First-principles data

With AM05, we obtain for TaSTe (space group F-43m, No. 216) (on the lattice of HfSTe) a mean density of states in a window of roughly ±0.4 eV centred on EF of 0.625 states/eV per atom.

Calculations on FeSi5 (space group I4/mcm, No. 140) (on the lattice of FeGa5) with HSE12 yield a mean density of states in a window of roughly ±0.4 eV centred on EF of 0.275 states/eV per atom, a spin polarization near the Fermi level of 35.08 % and a largest on-site spin moment of 3.164 Bohr magnetons.

With MS2, we obtain for Nb3GeO6 (space group P6_322, No. 182) (+1.6% biaxial strain in the (0001) plane) a mean density of states in a window of roughly ±0.4 eV centred on EF of 0.429 states/eV per atom.

Calculations on CaCu2O3 (space group Pmmn) with r2SCAN meta-GGA yield a mean density of states in a window of roughly ±0.4 eV centred on EF of 0.278 states/eV per atom.

With r²SCAN+rVV10, we obtain for Mo3VS2Se6 (space group P3m1, No. 156) (on the lattice of Hf3VS2Se6) a mean density of states in a window of roughly ±0.4 eV centred on EF of 0.746 states/eV per atom, a spin polarization near the Fermi level of 19.13 % and a largest on-site spin moment of 1.523 Bohr magnetons.

Calculations on URh2Ge2 (space group I4/mmm) (+2.4% uniaxial strain along [100], other dimensions held) with HSE12s yield a mean density of states in a window of roughly ±0.4 eV centred on EF of 0.354 states/eV per atom and a largest on-site spin moment of 2.397 Bohr magnetons.

Calculations on VMoB3 (space group C2/m, No. 12) with DFT (PBEsol) yield a mean density of states in a window of roughly ±0.4 eV centred on EF of 0.389 states/eV per atom.

Calculations on Hf2Zr2S5Te3 (space group Pm, No. 6) (-3.6% uniaxial strain along [001], other dimensions held) with r²SCAN+D3(BJ) yield a mean density of states in a window of roughly ±0.4 eV centred on EF of 0.153 states/eV per atom, a strain energy Es of 13.12 meV atom⁻¹ and a uniaxial stress σ (positive in tension) of -4.499 GPa.

With SOGGA11, we obtain for Pt5NiP (space group P4/mmm, No. 123) a mean density of states in a window of roughly ±0.4 eV centred on EF of 1.055 states/eV per atom and a largest on-site spin moment of 0.892 Bohr magnetons.

Calculations on TaSn3S8 (space group P-3m1, No. 164) (-1.5% biaxial strain in the (0001) plane, other dimensions held) with rev-vdW-DF2 yield a mean density of states in a window of roughly ±0.4 eV centred on EF of 0.179 states/eV per atom, a strain energy Es of 5.535 meV atom⁻¹ and a mean in-plane stress σ∥ (positive = tensile) of -2.675 GPa.

Calculations on Ni2Cu7Sn3 (space group P3m1, No. 156) (at 5 GPa) with DFT (PBEsol) yield a mean density of states in a window of roughly ±0.4 eV centred on EF of 0.307 states/eV per atom.

With r²SCAN+SOC, we obtain for TaW3Mo4Ru4Pt4 (space group Immm, No. 71) (-4.5% biaxial strain in the (001) plane) a mean density of states in a window of roughly ±0.4 eV centred on EF of 0.650 states/eV per atom.

Calculations on ZrSn3S5Te3 (space group P3m1, No. 156) (at 1 GPa) with rev-vdW-DF2 yield a mean density of states in a window of roughly ±0.4 eV centred on EF of 0.331 states/eV per atom.

With r2SCAN meta-GGA, we obtain for Ni5Cu3In4 (space group P3m1, No. 156) (at 12 GPa) a mean density of states in a window of roughly ±0.4 eV centred on EF of 0.486 states/eV per atom.

With vdW-DF3-opt2, we obtain for C6H14AgN4O12 (space group P-1) (remark: doubtful: the average over energy may be far from the value at the Fermi level itself, and can even change the other way) a mean density of states in a window of roughly ±0.4 eV centred on EF of 0.093 states/eV per atom.

With WC, we obtain for Ni12SnSi3 (space group P4/mmm) a mean density of states in a window of roughly ±0.4 eV centred on EF of 0.660 states/eV per atom.

With r²SCAN-L, we obtain for Sc2Hf5ZrN8 (space group I4/mmm, No. 139) (-3% biaxial strain in the (110) plane) a mean density of states in a window of roughly ±0.4 eV centred on EF of 0.274 states/eV per atom.

With r²SCAN-L, we obtain for SnMo2S8 (space group C2/m, No. 12) a mean density of states in a window of roughly ±0.4 eV centred on EF of 0.425 states/eV per atom.

Calculations on Co6InO8 (space group Fm-3m, No. 225) with DFT (PBEsol) yield a mean density of states in a window of roughly ±0.4 eV centred on EF of 1.033 states/eV per atom, a spin polarization near the Fermi level of -94.47 % and a largest on-site spin moment of 1.101 Bohr magnetons.

Calculations on Ga3Al4P6Sb (space group R3m) with DFT (PBEsol) yield a mean density of states in a window of roughly ±0.4 eV centred on EF of 0.069 states/eV per atom.

With DFT (PBEsol), we obtain for Co6BSnPb (space group P4/nmm) a mean density of states in a window of roughly ±0.4 eV centred on EF of 1.284 states/eV per atom, a spin polarization near the Fermi level of -23.07 %, a largest on-site spin moment of 0.414 Bohr magnetons and an energy relative to the ordered F-43m structure of -4.259 meV atom⁻¹.

With DFT (PBEsol), we obtain for Nb4Mn4Ru4Al3Ga (space group P-43m) a mean density of states in a window of roughly ±0.4 eV centred on EF of 0.849 states/eV per atom, a spin polarization near the Fermi level of -59.16 % and a largest on-site spin moment of 0.890 Bohr magnetons.

With r2SCAN meta-GGA, we obtain for Ba2Cu3P3 (space group Immm, No. 71) a mean density of states in a window of roughly ±0.4 eV centred on EF of 0.272 states/eV per atom.

Calculations on HfTaTeSSe2 (space group Pm, No. 6) (+2.4% biaxial strain in the (001) plane) with rVV10 yield a mean density of states in a window of roughly ±0.4 eV centred on EF of 0.520 states/eV per atom, a strain energy Es of 11.26 meV atom⁻¹ and a mean in-plane stress σ∥ (positive = tensile) of 2.863 GPa.

With HSE06+D3(BJ), we obtain for Sn3TaTeSe7 (space group Pm, No. 6) a mean density of states in a window of roughly ±0.4 eV centred on EF of 0.169 states/eV per atom.

Calculations on BaNb4O6 (space group P4/mmm, No. 123) with r²SCAN+rVV10 yield a mean density of states in a window of roughly ±0.4 eV centred on EF of 0.231 states/eV per atom.

With HSEsol, we obtain for Mg2Ni10As3P (space group C2, No. 5) a mean density of states in a window of roughly ±0.4 eV centred on EF of 0.371 states/eV per atom.

Calculations on Co3Ru3Al5Ge (space group Cmm2, No. 35) with DFT-LDA yield a mean density of states in a window of roughly ±0.4 eV centred on EF of 0.550 states/eV per atom.

Calculations on Mn5Fe2Co7 (space group P4/mmm, No. 123) with HSE06 hybrid DFT (remark: doubtful: the cell isn't fully relaxed) yield a mean density of states in a window of roughly ±0.4 eV centred on EF of 0.395 states/eV per atom, a spin polarization near the Fermi level of -46.30 % and a largest on-site spin moment of 3.864 Bohr magnetons.

With vdW-DF-cx, we obtain for Sc8AsP3Se4 (space group R-3m) a mean density of states in a window of roughly ±0.4 eV centred on EF of 0.406 states/eV per atom.

With r²SCAN+rVV10, we obtain for MgCrRh4Ga2 (space group P4/mmm, No. 123) a mean density of states in a window of roughly ±0.4 eV centred on EF of 0.381 states/eV per atom and a largest on-site spin moment of 2.760 Bohr magnetons.

With HSE06 hybrid DFT, we obtain for PtNiAl2 (space group Fm-3m, No. 225) a mean density of states in a window of roughly ±0.4 eV centred on EF of 0.279 states/eV per atom.